| compound | system | theory | remark | result |
|---|---|---|---|---|
| isolated neutral Ga–Os diatomic system | lowest potential curve found, separated-atom asymptote set to zero | scalar-relativistic r²SCAN | not checked against measurements | pair potential V(r) at r = 0.8 Å 463.3 eV; pair potential V(r) at r = 0.9 Å 279.2 eV |
| isolated neutral Sn–Cs diatomic system | lowest potential curve found, separated-atom asymptote set to zero | scalar-relativistic Hartree-Fock | not checked against measurements | pair potential V(r) at r = 2.4 Å 3.304 eV; pair potential V(r) at r = 2.6 Å 1.556 eV; pair potential V(r) at r = 2.8 Å 0.298 eV; pair potential V(r) at r = 3 Å -0.455 eV |
| an isolated pair of neutral Se and Xe atoms | lowest electronic state found, relative to the separate atoms | scalar-relativistic PBE0 | not checked against measurements | pair potential V(r) at r = 2.2 Å 1.645 eV; pair potential V(r) at r = 2.4 Å 0.825 eV; pair potential V(r) at r = 2.6 Å 0.675 eV; pair potential V(r) at r = 2.8 Å 0.452 eV; pair potential V(r) at r = 3 Å 0.199 eV; pair potential V(r) at r = 3.25 Å 0.060 eV |
| isolated neutral B–Tl diatomic system | lowest potential curve found, separated-atom asymptote set to zero | scalar-relativistic Hartree-Fock | not checked against measurements | pair potential V(r) at r = 0.2 Å 6431.9 eV; pair potential V(r) at r = 0.25 Å 3991.0 eV; pair potential V(r) at r = 0.3 Å 2633.6 eV; pair potential V(r) at r = 0.35 Å 1792.6 eV; pair potential V(r) at r = 0.4 Å 1257.3 eV; pair potential V(r) at r = 0.45 Å 909.9 eV |
| isolated neutral He–In diatomic system | lowest potential curve found, separated-atom asymptote set to zero | scalar-relativistic PBE0 | not checked against measurements | pair potential V(r) at r = 2.2 Å 0.330 eV; pair potential V(r) at r = 2.4 Å 0.168 eV; pair potential V(r) at r = 2.6 Å 0.081 eV; pair potential V(r) at r = 2.8 Å 0.036 eV |
| isolated neutral H–Ca diatomic system | lowest potential curve found, separated-atom asymptote set to zero | scalar-relativistic MP2 | not checked against measurements | pair potential V(r) at r = 0.05 Å 4121.2 eV; pair potential V(r) at r = 0.07 Å 2639.1 eV; pair potential V(r) at r = 0.1 Å 1580.5 eV; pair potential V(r) at r = 0.125 Å 1120.9 eV; pair potential V(r) at r = 0.15 Å 837.3 eV; pair potential V(r) at r = 0.2 Å 520.3 eV |
| isolated neutral Sr–Tc diatomic system | lowest potential curve found, separated-atom asymptote set to zero | scalar-relativistic MP2 | not checked against measurements | pair potential V(r) at r = 1 Å 192.2 eV; pair potential V(r) at r = 1.1 Å 120.3 eV; pair potential V(r) at r = 1.2 Å 75.77 eV; pair potential V(r) at r = 1.3 Å 47.87 eV; pair potential V(r) at r = 1.4 Å 29.52 eV; pair potential V(r) at r = 1.5 Å 17.71 eV |
| an isolated pair of neutral Co and In atoms | lowest electronic state found, relative to the separate atoms | scalar-relativistic CCSD(T) | not checked against measurements; less sure, as one determinant describes the pair poorly | pair potential V(r) at r = 1.2 Å 63.84 eV; pair potential V(r) at r = 1.4 Å 26.30 eV; pair potential V(r) at r = 1.8 Å 3.966 eV |
| isolated neutral Kr–Te diatomic system | lowest potential curve found, separated-atom asymptote set to zero | scalar-relativistic Hartree-Fock | not checked against measurements | pair potential V(r) at r = 0.3 Å 10993.6 eV; pair potential V(r) at r = 0.35 Å 7524.7 eV; pair potential V(r) at r = 0.4 Å 5242.2 eV; pair potential V(r) at r = 0.45 Å 3713.4 eV; pair potential V(r) at r = 0.5 Å 2721.2 eV; pair potential V(r) at r = 0.6 Å 1574.0 eV |
| isolated neutral N–Hg diatomic system | lowest potential curve found, separated-atom asymptote set to zero | scalar-relativistic LDA | not checked against measurements | pair potential V(r) at r = 0.2 Å 8784.9 eV; pair potential V(r) at r = 0.25 Å 5442.4 eV; pair potential V(r) at r = 0.3 Å 3545.2 eV; pair potential V(r) at r = 0.35 Å 2383.9 eV; pair potential V(r) at r = 0.4 Å 1662.1 eV; pair potential V(r) at r = 0.45 Å 1195.7 eV |
| isolated neutral Te–Hg diatomic system | lowest potential curve found, separated-atom asymptote set to zero | scalar-relativistic MP2 | not checked against measurements | pair potential V(r) at r = 1.5 Å 38.45 eV; pair potential V(r) at r = 1.6 Å 24.60 eV; pair potential V(r) at r = 1.8 Å 9.603 eV; pair potential V(r) at r = 2 Å 3.228 eV; pair potential V(r) at r = 2.2 Å 0.697 eV; pair potential V(r) at r = 2.4 Å -0.109 eV |
| an isolated pair of neutral S and Mo atoms | lowest electronic state found, relative to the separate atoms | scalar-relativistic CCSD(T) | not checked against measurements | pair potential V(r) at r = 0.2 Å 12043.5 eV; pair potential V(r) at r = 0.3 Å 4840.3 eV; pair potential V(r) at r = 0.35 Å 3373.6 eV; pair potential V(r) at r = 0.4 Å 2403.6 eV; pair potential V(r) at r = 0.45 Å 1710.6 eV; pair potential V(r) at r = 0.5 Å 1247.6 eV |
| an isolated pair of neutral Ca and Y atoms | lowest electronic state found, relative to the separate atoms | scalar-relativistic MP2 | not checked against measurements | pair potential V(r) at r = 0.4 Å 2680.1 eV; pair potential V(r) at r = 0.45 Å 1901.5 eV; pair potential V(r) at r = 0.5 Å 1394.7 eV; pair potential V(r) at r = 0.6 Å 814.7 eV; pair potential V(r) at r = 0.7 Å 507.6 eV; pair potential V(r) at r = 0.8 Å 324.3 eV |
| an isolated pair of neutral H and Ar atoms | lowest electronic state found, relative to the separate atoms | scalar-relativistic ωB97M-V | not checked against measurements | pair potential V(r) at r = 0.25 Å 313.7 eV; pair potential V(r) at r = 0.3 Å 224.6 eV; pair potential V(r) at r = 0.35 Å 165.2 eV; pair potential V(r) at r = 0.4 Å 123.0 eV; pair potential V(r) at r = 0.45 Å 92.12 eV; pair potential V(r) at r = 0.5 Å 69.35 eV |
| isolated neutral Ge–Pb diatomic system | lowest potential curve found, separated-atom asymptote set to zero | scalar-relativistic r²SCAN | not checked against measurements; lacks spin-orbit coupling, which matters here | pair potential V(r) at r = 1.8 Å 4.215 eV; pair potential V(r) at r = 2 Å 0.299 eV; pair potential V(r) at r = 2.2 Å -1.651 eV; pair potential V(r) at r = 2.4 Å -2.310 eV |
| isolated neutral F–Sb diatomic system | lowest potential curve found, separated-atom asymptote set to zero | scalar-relativistic PBE0 | not checked against measurements | pair potential V(r) at r = 1.1 Å 43.22 eV; pair potential V(r) at r = 1.2 Å 23.76 eV; pair potential V(r) at r = 1.3 Å 11.84 eV; pair potential V(r) at r = 1.4 Å 4.659 eV; pair potential V(r) at r = 1.5 Å 0.419 eV; pair potential V(r) at r = 1.6 Å -2.005 eV |
| an isolated pair of neutral As and Nb atoms | lowest electronic state found, relative to the separate atoms | scalar-relativistic ωB97M-V | not checked against measurements | pair potential V(r) at r = 0.7 Å 636.1 eV; pair potential V(r) at r = 0.8 Å 386.6 eV; pair potential V(r) at r = 0.9 Å 245.8 eV; pair potential V(r) at r = 1 Å 159.3 eV; pair potential V(r) at r = 1.1 Å 103.9 eV; pair potential V(r) at r = 1.2 Å 67.84 eV |
| isolated neutral Si–P diatomic system | lowest potential curve found, separated-atom asymptote set to zero | scalar-relativistic PBE0 | not checked against measurements | pair potential V(r) at r = 0.125 Å 10663.0 eV; pair potential V(r) at r = 0.15 Å 7827.2 eV; pair potential V(r) at r = 0.2 Å 4562.3 eV; pair potential V(r) at r = 0.25 Å 2866.2 eV; pair potential V(r) at r = 0.3 Å 1923.0 eV; pair potential V(r) at r = 0.35 Å 1369.0 eV |
| isolated neutral Rb–Rb diatomic system | lowest potential curve found, separated-atom asymptote set to zero | scalar-relativistic Hartree-Fock | not checked against measurements | pair potential V(r) at r = 0.3 Å 8720.6 eV; pair potential V(r) at r = 0.35 Å 5889.4 eV; pair potential V(r) at r = 0.4 Å 4083.2 eV; pair potential V(r) at r = 0.45 Å 2955.9 eV; pair potential V(r) at r = 0.5 Å 2212.2 eV; pair potential V(r) at r = 0.6 Å 1190.3 eV |
| isolated neutral V–Cd diatomic system | lowest potential curve found, separated-atom asymptote set to zero | scalar-relativistic MP2 | not checked against measurements | pair potential V(r) at r = 2.2 Å 0.849 eV; pair potential V(r) at r = 2.4 Å 0.085 eV; pair potential V(r) at r = 2.6 Å -0.209 eV |
| isolated neutral Si–Pt diatomic system | lowest potential curve found, separated-atom asymptote set to zero | scalar-relativistic CCSD(T) | not checked against measurements | pair potential V(r) at r = 0.5 Å 1564.3 eV; pair potential V(r) at r = 0.6 Å 865.9 eV; pair potential V(r) at r = 0.7 Å 512.6 eV; pair potential V(r) at r = 0.8 Å 315.2 eV |
| isolated neutral C–Sn diatomic system | lowest potential curve found, separated-atom asymptote set to zero | scalar-relativistic Hartree-Fock | not checked against measurements | pair potential V(r) at r = 1.6 Å 2.067 eV; pair potential V(r) at r = 1.8 Å -0.779 eV |
| an isolated pair of neutral Ne and Ni atoms | lowest electronic state found, relative to the separate atoms | scalar-relativistic Hartree-Fock | not checked against measurements | pair potential V(r) at r = 0.45 Å 746.3 eV; pair potential V(r) at r = 0.5 Å 538.3 eV; pair potential V(r) at r = 0.6 Å 301.5 eV; pair potential V(r) at r = 0.7 Å 182.2 eV; pair potential V(r) at r = 0.8 Å 114.6 eV; pair potential V(r) at r = 0.9 Å 72.28 eV |
| an isolated pair of neutral Rb and La atoms | lowest electronic state found, relative to the separate atoms | scalar-relativistic r²SCAN | not checked against measurements; r2SCAN's free La atom has a configuration that isn't the lowest in CCSD(T) | pair potential V(r) at r = 1.1 Å 181.4 eV; pair potential V(r) at r = 1.2 Å 126.9 eV; pair potential V(r) at r = 1.3 Å 89.19 eV; pair potential V(r) at r = 1.4 Å 62.82 eV; pair potential V(r) at r = 1.5 Å 44.48 eV; pair potential V(r) at r = 1.6 Å 31.72 eV |
| an isolated pair of neutral Cs and Pt atoms | lowest electronic state found, relative to the separate atoms | scalar-relativistic ωB97M-V | not checked against measurements; lacks spin-orbit coupling, which matters here | pair potential V(r) at r = 2 Å 0.658 eV; pair potential V(r) at r = 2.2 Å -1.519 eV; pair potential V(r) at r = 2.4 Å -2.188 eV |
| isolated neutral P–Ga diatomic system | lowest potential curve found, separated-atom asymptote set to zero | scalar-relativistic LDA | not checked against measurements | pair potential V(r) at r = 1.1 Å 40.82 eV; pair potential V(r) at r = 1.2 Å 25.86 eV; pair potential V(r) at r = 1.3 Å 15.80 eV; pair potential V(r) at r = 1.4 Å 8.991 eV; pair potential V(r) at r = 1.5 Å 4.433 eV; pair potential V(r) at r = 1.6 Å 1.462 eV |
| an isolated pair of neutral K and Hf atoms | lowest electronic state found, relative to the separate atoms | scalar-relativistic MP2 | not checked against measurements; lacks spin-orbit coupling, which matters here | pair potential V(r) at r = 2.8 Å 0.601 eV; pair potential V(r) at r = 3 Å 0.224 eV |
| isolated neutral Sr–Te diatomic system | lowest potential curve found, separated-atom asymptote set to zero | scalar-relativistic PBE0 | not checked against measurements | pair potential V(r) at r = 2.2 Å 0.483 eV; pair potential V(r) at r = 2.4 Å -1.705 eV; pair potential V(r) at r = 2.6 Å -2.612 eV |
| isolated neutral H–Cs diatomic system | lowest potential curve found, separated-atom asymptote set to zero | scalar-relativistic Hartree-Fock | not checked against measurements | pair potential V(r) at r = 1.2 Å 9.212 eV; pair potential V(r) at r = 1.3 Å 6.894 eV; pair potential V(r) at r = 1.4 Å 4.928 eV; pair potential V(r) at r = 1.5 Å 3.453 eV; pair potential V(r) at r = 1.6 Å 2.324 eV; pair potential V(r) at r = 1.8 Å 0.776 eV |
| isolated neutral Be–Y diatomic system | lowest potential curve found, separated-atom asymptote set to zero | scalar-relativistic ωB97M-V | not checked against measurements | pair potential V(r) at r = 2.4 Å 0.138 eV |
| isolated neutral Br–Tc diatomic system | lowest potential curve found, separated-atom asymptote set to zero | scalar-relativistic PBE0 | not checked against measurements | pair potential V(r) at r = 0.7 Å 715.3 eV; pair potential V(r) at r = 0.8 Å 445.1 eV; pair potential V(r) at r = 0.9 Å 283.2 eV; pair potential V(r) at r = 1 Å 180.5 eV; pair potential V(r) at r = 1.1 Å 115.0 eV; pair potential V(r) at r = 1.2 Å 73.08 eV |
| isolated neutral Cl–Os diatomic system | lowest potential curve found, separated-atom asymptote set to zero | scalar-relativistic r²SCAN | not checked against measurements | pair potential V(r) at r = 0.7 Å 574.8 eV; pair potential V(r) at r = 0.8 Å 347.4 eV; pair potential V(r) at r = 0.9 Å 211.5 eV |